According to r2SCAN, SrCa₂Ga₂Al₂ (space group No. 166) has a mean Bader charge (Sr) of 1.35 e, a mean Bader charge (Ca) of 1.23 e, a mean Bader charge (Ga) of -2.17 e and a mean Bader charge (Al) of 0.26 e.
At the r2SCAN level, Sc4InC2S (space group P-6m2) shows a mean Bader charge (Sc) of 1.71 e, a mean Bader charge (In) of -1.04 e, a mean Bader charge (C) of -2.21 e and a mean Bader charge (S) of -1.38 e.
At the r2SCAN level, InTiS₂ (space group No. 166) shows a mean Bader charge (In) of 0.36 e, a mean Bader charge (Ti) of 1.78 e and a mean Bader charge (S) of -1.07 e.
According to r2SCAN, Na₂AsS₂ (space group No. 12) has a mean Bader charge (Na) of 0.86 e, a mean Bader charge (As) of 0.46 e and a mean Bader charge (S) of -1.09 e.
According to r²SCAN+U+rVV10, GaTiSnCl₆ (space group No. 5) has a mean Bader charge (Ga) of 0.79 e, a mean Bader charge (Ti) of 1.91 e, a mean Bader charge (Sn) of 1.36 e and a mean Bader charge (Cl) of -0.68 e.
At the r²SCAN+rVV10 level, Fr3KH4 (space group Cmmm) shows a mean Bader charge (Fr) of 0.75 e, a mean Bader charge (K) of 0.81 e and a mean Bader charge (H) of -0.76 e.
According to r2SCAN, Mg3Ni9GeC2 (space group P-3m1) has a mean Bader charge (Mg) of 1.60 e, a mean Bader charge (Ni) of -0.25 e, a mean Bader charge (Ge) of -0.42 e and a mean Bader charge (C) of -1.08 e.
At the r²SCAN+rVV10 level, Rb6ScS4 (space group P63mc) shows a mean Bader charge (Rb) of 0.72 e, a mean Bader charge (Sc) of 1.76 e and a mean Bader charge (S) of -1.47 e.